Calculated properties

HSE run on CuTi₂ZrN [P4/mmm, No. 123] finished: frequency of the lowest Γ-point optical mode (negative values denote imaginary frequencies) = 103.8 cm⁻¹